Calculated properties

Formula & Space group & Method & Formation energy [eV per atom] & observed \\
\hline
NaInBi & P4/nmm & r2SCAN+rVV10 & -0.21 & - \\
tetragonal Mn$_{2}$BiTe & P4/nmm & r2SCAN & -0.17 & - \\
rhombohedral HfZrAsTe & R3m & r2SCAN+rVV10 & -1.02 & - \\
cubic Ca$_{2}$NiCuH$_{6}$ & Fm$\bar{3}$m & r2SCAN & -0.45 & - \\
triclinic Li$_{4}$MoO$_{5}$ & P$\bar{1}$ & r2SCAN+U & -2.25 & - \\
monoclinic Ti$_{3}$O$_{5}$ & C2/m & r2SCAN & -3.21 & formation enthalpy = -584 kcal/mol (298 K) \\
V5Si3 & P63/mcm & r2SCAN & -0.58 & V5Si3 (I4/mcm): formation enthalpy = -94 kcal/mol (298 K) \\
PbP & Pmma & r2SCAN & -0.02 & - \\
CuSi2BAs4 & I-42m & r2SCAN & -0.07 & - \\
trigonal Sr$_{6}$Ca$_{2}$ScO$_{9}$ & P$\bar{3}$1m & r2SCAN & -3.00 & - \\
rhombohedral BaTiO$_{3}$ & R3m & r2SCAN & -3.41 & BaTiO3 (P4mm): formation enthalpy = -1659.8 kJ/mol (298 K) \\
monoclinic ZnPtO$_{2}$ & C2/m & HSE06 & -0.75 & - \\
CdBi2O & Pmna & r2SCAN & -0.59 & - \\
cubic Zn$_{3}$BeS$_{4}$ & P$\bar{4}$3m & r2SCAN & -1.02 & - \\
orthorhombic OF$_{2}$ & Aea2 & r2SCANh & 0.04 & - \\
monoclinic Bi$_{2}$FeCrO$_{6}$ & Pc & r2SCAN+U & -1.68 & - \\